Calculated properties

* beta-Ga2O3 (C2/m), In on Ga's site next to a vacancy of O: r²SCAN pair binding energy for In_{Ga}× + V_{O}•• → (In_{Ga}-V_{O})•• (positive = bound) -0.03 eV, pair binding energy for In_{Ga}× + V_{O}× → (In_{Ga}-V_{O})× (positive = bound) 0.26 eV
* monoclinic HfO₂ (P2₁/c), C–Si complex (C_{O}–Si_{Hf}): HSE (remark: C_O–Si_Hf(+6) has rearranged away from the named sites; C_O–Si_Hf(+6) may not be converged; the host may rearrange around C_O(+6); C_O(+6) may not be converged) pair binding energy for Fermi level at the host's own trapped hole's level (positive = bound) 2.03 eV
* quartz-type GeO₂, N–vacancy complex (N_{O}–V_{O}): HSE (remark: N_O–v_O(+1) has rearranged away from the named sites) pair binding energy for N_{O}× + V_{O}• → (N_{O}-V_{O})• (positive = bound) 2.84 eV
* alpha-quartz SiO2 (P3221), S on O's site next to Zr on Si's site: HSE (remark: some electrons of S_O–Zr_Si(-2) may be the host's own) pair binding energy for S_{O}× + Zr_{Si}′ + e⁻ → (S_{O}-Zr_{Si})′′ (positive = bound) 1.28 eV